{"compound": "second transition state for Si–N bond breaking in aqueous silicon nitride etching by H2O with the aid of H₃PO₄ (cluster model Si(NH₂)₂(OH)-NHSiH₃)", "system": "3 further explicit waters, etchant at 1 mol/L, associative path; at this point: 2 H transfers", "method": "B3LYP-D4/C-PCM", "Si-N distance (bond to the leaving group) [Å]": 1.749, "magnitude of the imaginary frequency [cm-1]": 616}
{"compound": "intermediate of the gas-phase ligand exchange Cu(Me-amd) + SiH3N(CH3)2 → Cu(N(CH3)2) + SiH3N(C(CH3)(NCH3))(CH3)", "system": "singlet, with both the old and the new bonds; Me-amd: N,N'-dimethylacetamidinate", "method": "ωB97X-D3(BJ)", "Si-N distance (bond that the reaction forms) [Å]": 1.92, "Si-N Mayer bond order (bond that the reaction forms)": 0.67}
{"compound": "the fourth transition state in the aqueous cleavage of the Si-N bond of Si(NH2)(OH)2-N(SiH3)2 (a cluster model of silicon nitride) by water (helped by H3PO4)", "system": "3 further explicit waters, etchant at 1 mol/L, associative path; at this point: Si-N breaks", "method": "B3LYP-D4/C-PCM", "Si-N distance (bond to the leaving group) [Å]": 2.398, "magnitude of the imaginary frequency [cm-1]": 201}
{"compound": "the third intermediate in the aqueous cleavage of the Si-N bond of SiF3-N(SiH3)2 (a cluster model of silicon nitride) by H2PO4⁻", "system": "3 further explicit waters, etchant at 1 mol/L, associative path; at this point: adduct", "method": "B3LYP-D4/C-PCM", "Si-N distance (bond to the leaving group) [Å]": 1.805}